DFT results

r2SCAN gives Nb4CN2 (I4/mmm, tetragonal) (+1.5% biaxial strain parallel to (001), zero out-of-plane strain) a density of states within about 0.2 eV of the Fermi level of 0.446 states/eV per atom, an energy relative to the unstrained cell of 11.21 meV/atom and a mean in-plane stress, positive in tension of 9.628 GPa. LDA gives NbMoS4 (R3m, rhombohedral) (under uniaxial strain of +1.6% in the [1-100] direction, other dimensions fixed) a density of states within about 0.2 eV of the Fermi level of 0.416 states/eV per atom, an energy relative to the unstrained cell of 3.059 meV/atom and a uniaxial stress, positive in tension of 3.384 GPa. r2SCAN predicts that Sn2CS2 (I4/mmm) has a density of states within about 0.2 eV of the Fermi level of 0.260 states/eV per atom. PBE gives InBiS2 (P-6m2, hexagonal) a density of states within about 0.2 eV of the Fermi level of 0.219 states/eV per atom and a mean Fermi velocity of 3.906 10⁵ m/s. r2SCAN predicts that Li2AgAl (F-43m, cubic) has a density of states within about 0.2 eV of the Fermi level of 0.307 states/eV per atom and a mean Fermi velocity of 10.49 10⁵ m/s. PBEsol gives rocksalt indium(III) arsenide a density of states within about 0.2 eV of the Fermi level of 0.565 states/eV per atom and a mean Fermi velocity of 8.437 10⁵ m/s. r2SCAN predicts that Zn2PBr (R-3m, rhombohedral) has a density of states within about 0.2 eV of the Fermi level of 0.141 states/eV per atom. LDA gives ReSSe (P-3m1) a density of states within about 0.2 eV of the Fermi level of 0.625 states/eV per atom. PBE predicts that Co2GaSn (P4/mmm, tetragonal) (at a pressure of 6 GPa) (remark: doubtful: the average over energy may be far from the value at the Fermi level itself, and can even change the other way) has a density of states within about 0.2 eV of the Fermi level of 0.433 states/eV per atom and a spin polarisation near the Fermi level of 21.89 %. AM05 gives AlCu (Pm-3m) (at 6 GPa) a density of states within about 0.2 eV of the Fermi level of 0.292 states/eV per atom. PBEsol predicts that Ta2MoVC4 (C2/m) has a density of states within about 0.2 eV of the Fermi level of 0.381 states/eV per atom. PBEsol predicts that NiAs-type MoN (P63/mmc) (+1.5% shear strain between [0001] and [11-20]) has a density of states within about 0.2 eV of the Fermi level of 0.462 states/eV per atom, a mean Fermi velocity of 7.000 10⁵ m/s, an energy relative to the unstrained cell of 2.099 meV/atom and a shear stress of 4.517 GPa. rVV10 predicts that GeGa2Te4 (R-3m, rhombohedral) (with the lattice vectors of GeSb2Te4) has a density of states within about 0.2 eV of the Fermi level of 0.458 states/eV per atom. r2SCAN predicts that NaCl-type indium(III) antimonide has a density of states within about 0.2 eV of the Fermi level of 0.609 states/eV per atom and a mean Fermi velocity of 9.870 10⁵ m/s. PBE gives Hg2SSe (R-3m) (on the lattice of Cd2SSe) a density of states within about 0.2 eV of the Fermi level of 0.459 states/eV per atom and a mean Fermi velocity of 5.200 10⁵ m/s. PBEsol gives GaSnN2 (R-3m, rhombohedral) (at a pressure of 7.5 GPa) a density of states within about 0.2 eV of the Fermi level of 0.217 states/eV per atom and a mean Fermi velocity of 8.585 10⁵ m/s.